Calculated properties

Task: estimate the r2SCAN+rVV10 result for a free-standing Hf₀.₅Zr₀.₅O₂ slab (parent phase: tetragonal P42/nmc, orientation: (112), cation layers: 6) (Miller indices referred to a 3.6 × 3.6 × 5.2 Å cell, alternating Hf and Zr planes, clean surface) (remark: this method missed its lab check; the film left that phase as it relaxed, and what it became depends on the search).
Answer: Δd_1,2/d_bulk (cation layers counted from the surface, average of both surfaces) -29.0 %, Δd_2,3/d_bulk (cation layers counted from the surface, average of both surfaces) 24.6 % and Δd_3,4/d_bulk (cation layers counted from the surface, average of both surfaces) -21.1 %

Task: estimate the r2SCAN+rVV10 result for a freestanding HfO₂ membrane with (111) faces and 3 cation layers, derived from the polar oIII polymorph (Pca2_1) (polarized along c, with OH⁻ and H⁺ bound to the positive and negative surfaces respectively, each at a coverage of 1 per 45 Å²) (remark: not checked against measurements).
Answer: interlayer relaxation between cation layers 1 and 2 relative to the bulk (numbered from the positive polar surface) 0.5 % and interlayer relaxation between cation layers 2 and 3 relative to the bulk (numbered from the positive polar surface) -0.6 %

Q: What does r2SCAN+rVV10 give for a free-standing ZrO₂ slab (parent phase: tetragonal P42/nmc, orientation: (112), cation layers: 8) (3 adsorbed HF per face per 37 Å² surface unit cell, indices based on a 3.6 × 3.6 × 5.2 Å unit cell) (remark: not checked against measurements; it may have no barrier to the lower form; only metastable)?
A: The Δd_1,2/d_bulk (cation layers counted from the surface, average of both surfaces) is -5.0 %, the Δd_2,3/d_bulk (cation layers counted from the surface, average of both surfaces) is 6.0 %, the Δd_3,4/d_bulk (cation layers counted from the surface, average of both surfaces) is -1.9 % and the Δd_4,5/d_bulk (cation layers counted from the surface, average of both surfaces) is 2.5 %.